DFT results

α-MgH<sub>2</sub> | HSEsol | computed smallest direct gap 5.744 eV
CsScCl<sub>4</sub> (R-3m, No. 166) | DFT (PBEsol) | ρ<sub>calc</sub> 3.120 g/cm^3 | ⟨d<sub>NN</sub>⟩ 2.700 Å | unit-cell parameter a 4.792 Å | lattice constant c 25.66 Å | average nearest-neighbor distance at the 8-coordinate Sc site 2.705 Å
CuAu-ordered GaInSb2 (P-4m2) | r2SCAN meta-GGA | lowest Γ-point phonon frequency excluding acoustic modes (imaginary reported as negative) 42.62 cm⁻¹
ZnNi2O4 (Fd-3m), spins alternating (001) planes | DFT (PBE) | cell volume per atom 10.1 A^3/atom
Ni | DFT (PBEsol) | K<sub>0</sub> 231 GPa; vs expt.: bulk modulus 188 GPa (fcc, 0 K)
GaAlSb<sub>2</sub> (R3m, No. 160) | GW (G₀W₀@PBE) | computed VBM–CBM gap 0.66 eV
HfMoO<sub>5</sub> (C2, No. 5) | DFT (PBE) | computed VBM–CBM gap 1.91 eV
ZnSnN<sub>2</sub> (R3m, No. 160) | PBE+D3 (remark: doubtful: it includes the strain energy of another functional's geometry) | formation enthalpy 0.12 eV atom⁻¹